DFT results

BaRuO4 (space group P21/c) was studied in r2SCAN meta-GGA, where its density equals 4.85 g/cm³, its energy above competing phases equals 2 meV/atom and its cohesive energy equals 5.09 eV/atom.
The (110) surface of Cu3Au2 (space group I4/mmm) was studied in r2SCAN+rVV10, where its work function equals 5.0 eV.
Ra4BaO5 (space group R-3m) was studied in r2SCAN+rVV10, where its formation energy equals -2.7 eV/atom.
Within r2SCAN meta-GGA, BInO3 (space group P-62c) is found to have a shear modulus of 54 GPa and a Young's modulus of 142 GPa.
Within GGA-PBEsol, the (10-10) surface of Cr2AlC MAX phase (space group P63/mmc) (no spin) is found to have a work function of 4.4 eV.
Within r2SCAN meta-GGA, the (01-18) surface of gallium aluminum phosphide (Ga2AlP3) (space group P3m1) is found to have a surface energy of 1.0 J/m2.
Within r2SCAN meta-GGA, the (10-10) surface of lanthanum silver tin sulfide (La3AgSnS7) (space group P6_3) is found to have a surface energy of 0.6 J/m2.
Within r2SCAN meta-GGA, the (101) surface of V2W intermetallic (space group I4/mmm) is found to have a work function of 3.9 eV.
Within r2SCAN meta-GGA, La23O48Pd (space group Pm) (remark: the magnetic order is undecided) is found to have a largest atomic moment of 0.28 μB, a magnetisation of 0.01 T and a lead of parallel spins over the best other order of 0.0 meV per magnetic atom.
Within r2SCAN meta-GGA, AsHfRbSe (space group P4/nmm) is found to have a formation energy of -1.3 eV/atom.
The (11-20) surface of potassium bismuth oxide (K6Bi2O) (space group R-3) was studied in r2SCAN meta-GGA, where its adsorption energy of whole H2 in r2SCAN equals -0.06 eV.
Within r2SCAN+rVV10, I4Nb3Se8 (space group P2/m) is found to have a volume of 30 Å³/atom.